{"formula": "LuOs2BeC", "sg": "Cmcm", "case": "interstitial H", "xc": "r2SCAN", "binding energy of one added H atom [eV]": -0.56, "volume that one added H atom takes up [Å³]": 2.2, "change of the cell's net moment with one H atom added [μB]": 0.00}
{"formula": "Pt3CuB", "sg": "Pm-3m", "case": "(100) surface", "xc": "r2SCAN", "surface energy [J/m2]": 0.9}